First-principles data

| Compound | Symmetry | System | Functional | Remark | Principal ²⁷Al hyperfine coupling of smallest magnitude [MHz] | Intermediate-magnitude principal value of the ²⁷Al hyperfine tensor [MHz] | Largest-magnitude principal component of A(²⁷Al) [MHz] |
|---|---|---|---|---|---|---|---|
| wurtzite AlN | P63mc | Be on Al's site next to Zn on Al's site, charge +1, spin 3/2, about Cs symmetry, nucleus: Al with 4 N at 1.87 to 1.92 Å, 3.79 Å from the atom with the most spin, mean of 2 alike | HSE06 | a lower, rearranged state exists; a state with opposed spins is lower; the ground state is unsure; the isotropic part lacks core polarization | -7.78 | -8.76 | -8.87 |